Calculated properties

wurtzite-stannite copper cadmium tin sulphide by r²SCAN -> compression modulus 71 GPa